Calculated properties

Calculations on an isolated sheet of PdTaNbSe6 (Cm, no. 8) (1 layer) with DFT-r2SCAN yield a N(E) within ~0.2 eV of E_F of 0.123 states/eV per atom.

Calculations on the (10-10) surface of hcp Ru (P63/mmc) (4.6 Å film) with DFT (LDA) yield a N(E) within ~0.2 eV of E_F of 1.423 states/eV per atom.

With PBE+D3(BJ), we obtain for PdTa2S3Se3 (Cm, no. 8) a N(E) within ~0.2 eV of E_F of 0.182 states/eV per atom.

Calculations on the (110) surface of ZrS (P4/nmm) (5.1 Å film) with DFT-PBE yield a N(E) within ~0.2 eV of E_F of 0.574 states/eV per atom.

With DFT-PBEsol, we obtain for a L12 NiAu3(1 1 1) slab (6.8 Å film) (remark: doubtful) a N(E) within ~0.2 eV of E_F of 0.724 states/eV per atom.

Calculations on a B1 TiC(0 0 1) slab (6.4 Å film) with DFT-PBE yield a N(E) within ~0.2 eV of E_F of 0.192 states/eV per atom.

With DFT-r2SCAN, we obtain for a BaCaGa4P4(11-20) slab (P-3m1, no. 164) (5.9 Å film) a N(E) within ~0.2 eV of E_F of 0.351 states/eV per atom.

With DFT (LDA), we obtain for an isolated sheet of ZrSeTe (P3m1, no. 156) (2 layers) a N(E) within ~0.2 eV of E_F of 0.235 states/eV per atom.

With revPBE, we obtain for an ordered NiGe0.5Si0.5(0 1 0) slab (Pmc21, no. 26) (11.3 Å film) a N(E) within ~0.2 eV of E_F of 0.489 states/eV per atom.

With DFT-PBE, we obtain for a FeCoPt(1 0 0) slab (Imm2, no. 44) (6.6 Å film) a N(E) within ~0.2 eV of E_F of 1.018 states/eV per atom, a DOS spin polarization near E_F of -60.98 % and a maximum site-projected spin moment of 2.987 Bohr magnetons.

With DFT-PBE, we obtain for HfWO4 (Cmmm) a N(E) within ~0.2 eV of E_F of 0.747 states/eV per atom, a modulus of rigidity (Hill average) of 82.56 GPa, an E_VRH of 221.6 GPa, a Poisson's ratio from the Hill-averaged bulk and shear moduli of 0.342, a longitudinal wave velocity of the polycrystalline aggregate of 5.957 km s⁻¹ and a polycrystalline shear wave velocity of 2.919 km s⁻¹.

Calculations on a (11-20) film of NbN (about 9 Å thick) with DFT-PBE yield a N(E) within ~0.2 eV of E_F of 0.536 states/eV per atom.